First-principles data

Q: What does r2SCAN give for LaCeOs2P2O2 [P4mm]?
A: The plasma frequency is 2.06 eV, the √⟨v_F²⟩ is 2.10 ×10⁵ m/s, the interconnect figure of merit ρλ is 33.0 ×10⁻¹⁶ Ω m², the ω_p,min is 0.30 eV, the plasma frequency along the direction where it is highest is 2.51 eV and the ρλ along the most favorable axis is 22.4 ×10⁻¹⁶ Ω m².

Q: What does r2SCAN give for CuAu2 [I4/mmm]?
A: The plasma frequency is 8.26 eV, the √⟨v_F²⟩ is 12.2 ×10⁵ m/s, the interconnect figure of merit ρλ is 9.01 ×10⁻¹⁶ Ω m², the ω_p,min is 8.25 eV, the plasma frequency along the direction where it is highest is 8.28 eV and the ρλ along the most favorable axis is 8.87 ×10⁻¹⁶ Ω m².